{"compound": "W0.95Pt0.05Se2", "space_group": "P63/mmc", "system": "random alloy", "method": "hybrid DFT (HSE06)", "calculated band gap [eV]": 0.63}
{"compound": "BaZr0.7Si0.3(PO4)2", "space_group": "C2/m", "system": "random alloy", "method": "hybrid DFT (HSE06)", "calculated band gap [eV]": 6.16}
{"compound": "(GaxAl1−x)2O3 (x = 0.375)", "space_group": "#12", "system": "randomly mixed alloy", "method": "hybrid DFT (HSE06)", "calculated band gap [eV]": 5.44}
{"compound": "CdxMg1−xTe (x = 0.486)", "space_group": "#216", "system": "randomly mixed alloy", "method": "hybrid DFT (HSE06)", "calculated band gap [eV]": 2.40}
{"compound": "SrWxCr1−xO4 (x = 0.75)", "space_group": "#88", "system": "randomly mixed alloy", "method": "hybrid DFT (HSE06)", "calculated band gap [eV]": 4.25}
{"compound": "InxGa1−xN (x = 0.883)", "space_group": "#186", "system": "randomly mixed alloy", "method": "hybrid DFT (HSE06)", "calculated band gap [eV]": 0.87}
{"compound": "ZnSnSb1.792P0.208", "space_group": "I-42d", "system": "random alloy", "method": "hybrid DFT (HSE06)", "calculated band gap [eV]": 0.57}
{"compound": "GdxY1−xTaO4 (x = 0.75)", "space_group": "#15", "system": "randomly mixed alloy", "method": "hybrid DFT (HSE06)", "calculated band gap [eV]": 5.72}